[rev-vdW-DF2] NH₂NH on the (111) surface of rhodium precovered with 3.0 PF₃ species per nm², 1.01 nm² of surface per periodic cell: nearest surface Rh distance from adsorbate N = 2.07 Å, r(N–H) within the adsorbate = 1.03 Å, internal N-N bond length of the adsorbate = 1.45 Å